First-principles data

Task: estimate the r2SCAN+U result for CaMnTeO6 [No. 163].
Answer: highest spin moment in any atom-centred sphere 2.61 μ_B

Q: What does r2SCAN+rVV10 give for CsCuCm2S4 [No. 63]?
A: The highest spin moment in any atom-centred sphere is 6.65 μ_B and the energy of the lowest competing magnetic order relative to the lowest altermagnetic order is -13 meV per magnetic atom.

Q: What does r²SCAN give for Cu2MgO4 [No. 160]?
A: The highest spin moment in any atom-centred sphere is 0.88 μ_B.

Q: What does r²SCAN give for CoPt12Sn3 [No. 123]?
A: The highest spin moment in any atom-centred sphere is 2.46 μ_B.

Q: What does r2SCAN+U give for Ba2NiTe3O12 [No. 166]?
A: The highest spin moment in any atom-centred sphere is 1.71 μ_B.

Q: What does r²SCAN give for VMn2Si6 [No. 21]?
A: The highest spin moment in any atom-centred sphere is 1.18 μ_B and the energy of the lowest competing magnetic order relative to the lowest altermagnetic order is -107 meV per magnetic atom.

Task: estimate the r²SCAN result for Ti4FeRu5 [No. 123].
Answer: highest spin moment in any atom-centred sphere 3.43 μ_B

Task: estimate the r²SCAN result for VZnSn4 [No. 124].
Answer: highest spin moment in any atom-centred sphere 1.64 μ_B

Q: What does r²SCAN give for Ca2Mn2Si2C [No. 12]?
A: The highest spin moment in any atom-centred sphere is 2.41 μ_B.

Q: What does r²SCAN give for MnRu3 [Imm2]?
A: The highest spin moment in any atom-centred sphere is 3.27 μ_B.

Task: estimate the r²SCAN result for BaCeBS4 [No. 11].
Answer: highest spin moment in any atom-centred sphere 0.99 μ_B

Task: estimate the r²SCAN result for Ba6YCu3O11 [No. 8].
Answer: highest spin moment in any atom-centred sphere 0.50 μ_B

Task: estimate the r²SCAN result for Y5Co2Ga [No. 140].
Answer: highest spin moment in any atom-centred sphere 1.34 μ_B and energy of the lowest competing magnetic order relative to the lowest altermagnetic order -54 meV per magnetic atom

Q: What does r²SCAN give for CaV2Ga4 [No. 139]?
A: The highest spin moment in any atom-centred sphere is 2.00 μ_B.

Task: estimate the r2SCAN+U result for La2MnCrO6 [No. 2].
Answer: highest spin moment in any atom-centred sphere 3.28 μ_B

Q: What does r²SCAN give for Tc2O2F3 [No. 15]?
A: The highest spin moment in any atom-centred sphere is 0.79 μ_B and the energy of the lowest competing magnetic order relative to the lowest altermagnetic order is -0.3 meV per magnetic atom.

Task: estimate the r2SCAN+rVV10 result for Rb2CoSe2 [Ibam].
Answer: highest spin moment in any atom-centred sphere 2.30 μ_B

Task: estimate the r2SCAN+U result for hexagonal delafossite AgFeO2.
Answer: highest spin moment in any atom-centred sphere 4.01 μ_B and energy of the lowest competing magnetic order relative to the lowest altermagnetic order -7.2 meV per magnetic atom

Q: What does r2SCAN+U give for Fe2O(SO4)2 [No. 12]?
A: The highest spin moment in any atom-centred sphere is 3.98 μ_B.

Q: What does r²SCAN give for Y2MnCo [No. 38]?
A: The highest spin moment in any atom-centred sphere is 3.41 μ_B.

Q: What does r²SCAN give for Hf2CoPt9 [P4/mmm]?
A: The highest spin moment in any atom-centred sphere is 2.44 μ_B.

Task: estimate the r²SCAN result for Li4RhIrO6 [No. 5].
Answer: highest spin moment in any atom-centred sphere 0.73 μ_B

Task: estimate the r2SCAN+rVV10 result for Cs2VTeSe2 [No. 12].
Answer: highest spin moment in any atom-centred sphere 0.49 μ_B

Q: What does r2SCAN+rVV10 give for Cs4NaCe3Te8 [No. 166]?
A: The highest spin moment in any atom-centred sphere is 0.66 μ_B.